Crystal	Space group	Case	Theory	Remark	Highest phonon wavenumber at q = 0 (without LO–TO splitting) [cm^-1]
copper aluminum ditelluride (CuAlTe2)	Pm, monoclinic	at 0.5 GPa	r2SCAN+D3(BJ)	without LO-TO splitting	354